First-principles data

When a lone Pt adatom at a step of Al(100) whose edge runs along a close-packed row is calculated with r²SCAN+rVV10 (remark: this method missed its lab check on metal adatoms; one such structure, met by chance), the adsorption energy from the isolated gas-phase atom, surface-incorporated or rearranged configuration is -7.598 eV.
When gaseous Fe(acac)3 (name: tris(acetylacetonato)iron) is calculated with binary-encounter-Bethe (BEB) theory on G0W0 levels//ωB97X-D3(BJ) (remark: not checked against measurements), the peak total electron-impact ionisation cross-section is 52.1 Å² and the electron impact energy at maximum σ_ion is 81 eV.
We ran HSE on a Cr-for-Hf substitution in ordered Hf0.5Zr0.5O2 (Pc, No. 7) (polar orthorhombic phase, Hf and Zr in alternate (001) planes, charge -2, spin 2, about C1 symmetry, nucleus: O with 1 Hf at 2.04 Å and 2 Zr at 2.04 to 2.14 Å, 2.66 Å from the atom with the most spin) and found that its smallest-magnitude principal value of the ¹⁷O hyperfine tensor is -4.63 MHz, its ¹⁷O principal hyperfine coupling constant (middle by magnitude) is -4.66 MHz, its largest-magnitude principal value of the ¹⁷O hyperfine tensor is -7.08 MHz and its core-polarization contribution to the ¹⁷O isotropic hyperfine coupling constant is 0.24 MHz.
When the O_C defect near the polar-face SiO2/4H-SiC interface (amorphous SiO2 on 4H-SiC(000-1) (C face), interface no. 2, 0.1 Å from the interface into the SiO2, site with 4 Si nearest neighbours) is calculated with HSE (remark: one site in one model), the total spin magnetization in charge state +1 is 1 μ_B, the nearest-neighbor distance of the O atom, to Si, charge state +1 is 1.757 angstrom, the IAO charge on the oxygen atom (q = +1) is -0.81 e and the maximum on-site spin moment from Hirshfeld partitioning, on Si, charge state +1 is 0.41 μ_B.